Computed values

Q: What does r2SCAN give for Li substituting for Ni in ZrNiAuAl [P-6m2] (1 in 8)?
A: The density of states N(E) averaged over approximately EF ± 0.4 eV is 0.433 states/eV per atom.

Q: What does r2SCAN give for ordered ScSe0.8S0.2 [Immm, No. 71]?
A: The density of states N(E) averaged over approximately EF ± 0.4 eV is 0.609 states/eV per atom.

Task: estimate the r2SCAN result for the Na_Si defect in hexagonal tantalum disilicide (5.56% Na).
Answer: density of states N(E) averaged over approximately EF ± 0.4 eV 0.278 states/eV per atom

Task: estimate the HSE12s result for the B_N defect (site 2 of 2) in Ti4AuN3 [P63/mmc, No. 194] (5.56% B).
Answer: density of states N(E) averaged over approximately EF ± 0.4 eV 0.314 states/eV per atom